DFT results

Within r²SCAN+rVV10, the (001) surface plane of Ag2CdSSe3Si (space group Cm, #8) (top layer half a plane of Ag, then 2 Se, from the bulk band edges) is found to have an electron affinity of 4.10 eV.
The (010) surface plane of Ba2P2Si (space group P21/c, #14) (top layer Ba, then Ba and 2 P, from the bulk band edges) was studied in hybrid DFT (HSE06), where its electron affinity equals 1.54 eV.
Within r²SCAN+U, the (110) surface plane of cavoite (CaO7V3) (top layer O, then V, from the bulk band edges) is found to have an electron affinity of 3.51 eV.
The (001) surface plane of B6Ba7FeO18 (space group P-1, #2) (top layer BO, then BaO2, from the bulk band edges) was studied in DFT (r2SCAN), where its electron affinity equals 5.03 eV.